Calculated properties

crystal & system & theory & remark & energy of segregation from the slab's innermost layers (negative when energetically favourable) [eV per La] \\
\hline
free-standing (001) slab of antipolar orthorhombic (Pbca) HfO$_2$ with 6 cation layers & 10.0 × 5.2 × 5.0 Å cell setting, bare surfaces, 2 Hf replaced by La in the topmost cation layer and 1 O removed from the slab per 52 Å² cell & one-shot HSE06 on r2SCAN+rVV10 orbitals and geometries & the same calculation in r2SCAN+rVV10 missed its lab check & -1.128 \\